Computed values

formula & symmetry & functional & remark & highest zone-center phonon frequency [cm⁻¹] \\
\hline
Bi1 O2 S1 Sc1 & P4mm & r2SCAN+D3(BJ) & without LO-TO splitting & 546 \\